Rb2K2Ag2AsP (space group P1), P1-type order, 67% pairs of dissimilar atoms / r²SCAN / formation energy per atom: -0.46 eV/atom
ScBi3Sb2Se9 (space group P3m1) / MACE-MPA-0+D3(BJ) (machine-learned potential) / frequency of the lowest Γ-point optical mode (negative values denote imaginary frequencies): 14.50 cm-1
TiPt2S6 (space group R-3) / rev-vdW-DF2 / calculated minimum direct energy gap: 0.840 eV
Ag12CuAu (space group Cmmm), -1% uniaxial strain along [100] / PBEsol / DOS within ~0.4 eV of E_F: 0.265 states/eV per atom
cesium hexachlorotantalate(V) (space group F-43m) / PET-OMat-S (machine-learned potential) (remark: without LO-TO splitting) / highest phonon wavenumber at q = 0 (without LO–TO splitting): 359 cm-1
Ti2Rh2Co2ZnAl (space group P-4m2) / HSE03 / DOS within ~0.4 eV of E_F: 0.487 states/eV per atom
V2MoO8 (space group Cmm2), uniaxial ε_[100] = +1.5%, ε_⊥ = 0 / PET-MAD-S 1.6 (machine-learned potential) / E_strain: 2.280 meV atom⁻¹ / uniaxial stress σ (positive in tension): 3.647 GPa
Sr2Pd3CdBi4 (space group P-4m2) / HISS (remark: doubtful) / DOS within ~0.2 eV of E_F: 0.287 states/eV per atom
Sr4AuZn3 (space group Pmm2), -1% (001) biaxial strain / vdW-DF-C09 / volume per atom: 28.7 Å³ per atom
RuPd5 (space group C2/m), -1.6% uniaxial strain along [100] / PBEsol / DOS within ~0.2 eV of E_F: 1.581 states/eV per atom / E_strain: 2.766 meV atom⁻¹ / uniaxial stress σ (positive in tension): -3.884 GPa
NaCl-type neptunium monotelluride / r²SCAN (remark: doubtful) / Voigt–Reuss–Hill shear modulus: 38.43 GPa / Young's modulus (Voigt–Reuss–Hill average): 93.54 GPa / elastic modulus C11: 185.0 GPa / elastic modulus C12: -9.93 GPa / elastic modulus C44: 18.19 GPa / Poisson's ratio (Voigt–Reuss–Hill average): 0.217
platinum (space group R-3m) / PBEsol / DOS within ~0.2 eV of E_F: 1.822 states/eV per atom / mean Fermi speed: 3.548 10⁵ m/s